DFT results

Crystal  Symmetry  Theory  Remark  Top optical phonon [cm-1]
La4N2S3  C2/c, monoclinic  r²SCAN  without LO-TO splitting  539
TlCuThSe3  Cmcm, orthorhombic  r²SCAN+rVV10  without LO-TO splitting  210
CH2CoO3  R-3, rhombohedral  r²SCAN+U+rVV10  without LO-TO splitting  3633
AgIn5Te8  P-42m  r²SCAN+rVV10  without LO-TO splitting  191
Sr2LaAgSe4  P2/m, monoclinic  r²SCAN+rVV10  has imaginary modes; without LO-TO splitting  179
BaTa2N4  Cc, monoclinic  r²SCAN  without LO-TO splitting  970
Ca2SnGeN4  Pmn21, orthorhombic  r²SCAN  without LO-TO splitting  761
BaPtS6  P-1, triclinic  r²SCAN+rVV10  has imaginary modes; without LO-TO splitting  503
AuOCl  R-3  r²SCAN  without LO-TO splitting  635
BiIn3S4  Cc, monoclinic  r²SCAN+rVV10  without LO-TO splitting  305
PSe  P21/c, monoclinic  r²SCAN+rVV10  without LO-TO splitting  447
YAuOSe  P4/nmm, tetragonal  r²SCAN  has imaginary modes; without LO-TO splitting  509